DFT (r2SCAN) run on V2Sb (I4/mmm, #139) finished: avg. Bader vol. (V) = 12.9 Å^3, avg. Bader vol. (Sb) = 28.9 Å^3
DFT (r2SCAN) run on CaLa2Rh2 (P4/mbm, #127) finished: avg. Bader vol. (Ca) = 18.4 Å^3, avg. Bader vol. (La) = 23.9 Å^3, avg. Bader vol. (Rh) = 30.2 Å^3